First-principles data

We ran BEEF-vdW on a neutral molybdenum vacancy defect (next to 8 Mo) in WMo8 in I4/mmm, tetragonal (supercell of 27 atoms, under tungsten-rich conditions) (remark: doubtful: it includes the strain energy of another functional's geometry) and found that its formation energy is 3.0 eV.